| Crystal | Symmetry | Functional | Average volume of gadolinium atoms by Bader partitioning [Å³] | Average volume of carbon atoms by Bader partitioning [Å³] | Average volume of oxygen atoms by Bader partitioning [Å³] |
|---|---|---|---|---|---|
| Gd2C3O9 | I213, No. 199 | r²SCAN | 14.5 | 3.3 | 15.3 |